First-principles data

Task: estimate the PBEsol+DMFT result for PtNbGe (P2<sub>1</sub>/m).
Answer: largest screened d-shell local moment in the paramagnetic phase 0.082 μB, largest unscreened (instantaneous) d-shell local moment 1.700 μB and m*/m<sub>band</sub> 1.062

Q: What does PBEsol+DMFT give for TiGaAl2 (I4/mmm)?
A: The largest screened d-shell local moment in the paramagnetic phase is 0.115 μB, the largest unscreened (instantaneous) d-shell local moment is 1.656 μB and the m*/m<sub>band</sub> is 1.129.

Task: estimate the PBEsol+DMFT result for NbW<sub>2</sub>Ta (Immm).
Answer: largest screened d-shell local moment in the paramagnetic phase 0.074 μB, largest unscreened (instantaneous) d-shell local moment 1.706 μB and m*/m<sub>band</sub> 1.024

Q: What does PBEsol+DMFT give for linzhiite (iron disilicide)?
A: The largest screened d-shell local moment in the paramagnetic phase is 0.186 μB, the largest unscreened (instantaneous) d-shell local moment is 1.571 μB and the m*/m<sub>band</sub> is 1.359.